First-principles data

1. Co2AgCu (space group R-3m), (11-20) surface, 3.9 Å film: r²SCAN mean distance to the nearest neighbour 2.387 Å, distance between the film's outermost nuclei 3.004 Å, shortest distance between two atoms 2.112 Å